BaSr₂OsO₆(O₂) (space group P2/m, no. 10) by HSE06 hybrid DFT => calculated minimum direct band gap 1.22 eV, calculated band gap including spin-orbit coupling 1.10 eV, calculated SOC-corrected minimum direct gap 1.14 eV
C₁₈H₄₈GeSi₄ (space group R3, no. 146) by HSE06 hybrid DFT => calculated minimum direct band gap 5.85 eV, calculated band gap including spin-orbit coupling 5.74 eV
Mn₂ScTaO₆ (space group P2₁/c, no. 14) by HSE06 hybrid DFT => calculated minimum direct band gap 4.43 eV, calculated band gap including spin-orbit coupling 4.22 eV
Sr₃EuCl₈ (space group I4/mmm, no. 139) by HSE06 hybrid DFT => calculated minimum direct band gap 3.89 eV
Ba4Te3S (space group Pmmm) by HSE06 hybrid DFT => calculated minimum direct band gap 2.27 eV, calculated band gap including spin-orbit coupling 2.04 eV, calculated SOC-corrected minimum direct gap 2.04 eV
CdIn₂S₄ (space group Fd3̄m, no. 227) by GW (G0W0@r2SCAN) => calculated minimum direct band gap 2.48 eV, quasiparticle weight at the valence band maximum 0.76, QP renormalization factor Z_CBM 0.81, calculated band gap including spin-orbit coupling 2.34 eV, calculated SOC-corrected minimum direct gap 2.47 eV; vs lab value: smallest direct gap = 2.62 eV (spinel, 300 K, allowed transition, optical), band gap = 2.28 eV (spinel, 300 K, indirect, allowed, optical)
Ba₂(BO₃)Cl (space group P3̄m1, no. 164) by HSE06 hybrid DFT => calculated minimum direct band gap 4.83 eV, calculated band gap including spin-orbit coupling 4.83 eV
CaIrF₆·2H₂O (space group P2₁/c, no. 14) by r2SCAN meta-GGA => calculated minimum direct band gap 0.60 eV